DFT results

Formula; Case; Theory; Remark; Nearest-neighbour distance from the molecule's H to surface W [Å]; Hf height of the precursor above the pristine layer's top heavy atom [Å]; q_Bader of the adsorbed molecule [e]
clean tungsten (110) surface; "(cyclopentadienyl)tris(dimethylamido)hafnium adsorbed on a full inhibitor layer of aniline (bound by aniline → C6H6N* + ½ H2; 2.0 per nm²), 1.48 nm² supercell"; r2SCAN+rVV10; its electronic state is in doubt; 2.94; 3.3; -0.05